According to PET-OMAD-S (machine-learned potential), Ta4VW (space group Pmmm) (2 + 2 superlattice) has an enthalpy of formation of -0.02 eV atom⁻¹.